DFT results

r2SCAN+rVV10 run on Sc2NbVN4 (#187) finished: magnetization M = 0.0 μ_B/atom
DFT (PBE) run on Li2ReAl2 (#166) finished: magnetization M = 0.0 μ_B/atom
DFT (PBEsol) run on PbFCl-type barium hydride chloride finished: magnetization M = 0.0 μ_B/atom
r2SCAN+rVV10 run on Li2BaPb (#59) finished: magnetization M = 0.0 μ_B/atom
r2SCAN+rVV10 run on Na2LiICl4 (#12) finished: magnetization M = 0.0 μ_B/atom
rev-vdW-DF2 run on Na2AsS2Cl (#7) finished: magnetization M = 0.0 μ_B/atom
r2SCAN meta-GGA run on ThCr2Si2-type BaRh2As2 (I4/mmm) finished: magnetization M = 0.0 μ_B/atom
r2SCAN meta-GGA run on wurtzite aluminum nitride (#186) finished: magnetization M = 0.0 μ_B/atom
r2SCAN meta-GGA run on lead tellurite (#160) finished: magnetization M = 0.0 μ_B/atom
r2SCAN+rVV10 run on Nd3HfSb5 (#193) (remark: 4f moments left out) finished: magnetization M = 0.0 μ_B/atom
r2SCAN meta-GGA run on zincblende copper(I) bromide finished: magnetization M = 0.0 μ_B/atom
r2SCAN+rVV10 run on P2Se2S (#5) finished: magnetization M = 0.0 μ_B/atom
r2SCAN+rVV10 run on Na3BAs2 (#167) finished: magnetization M = 0.0 μ_B/atom
r2SCAN+rVV10 run on lutetium chloride (#176) finished: magnetization M = 0.0 μ_B/atom
r2SCAN+rVV10 run on Na2PtS2 (#12) finished: magnetization M = 0.0 μ_B/atom
r2SCAN meta-GGA run on NbGeAs (#129) finished: magnetization M = 0.0 μ_B/atom
HSE06 hybrid DFT run on Cs2MgZnCl6 (#225) finished: magnetization M = 0.0 μ_B/atom
r2SCAN meta-GGA run on Ca2Ga2As (#164) finished: magnetization M = 0.0 μ_B/atom
r2SCAN+rVV10 run on BaPb3Bi4 (#123) finished: magnetization M = 0.0 μ_B/atom
HSE06 hybrid DFT run on BaCa2F6 (#71) finished: magnetization M = 0.0 μ_B/atom
HSE06+D3 run on Li2CaO2 (#164) finished: magnetization M = 0.0 μ_B/atom
r2SCAN meta-GGA run on hexagonal vanadium diboride finished: magnetization M = 0.0 μ_B/atom
r2SCAN meta-GGA run on RbTa(PO4)2 (C2/c) finished: magnetization M = 0.0 μ_B/atom
r2SCAN+rVV10 run on Cs2SrCdBr6 (P21/c) finished: magnetization M = 0.0 μ_B/atom